Within r2SCAN meta-GGA, Al2 Ge1 Pt1 Sr1 in I4mm, tetragonal is found to have an average volume per atom of 20.1 A^3/atom.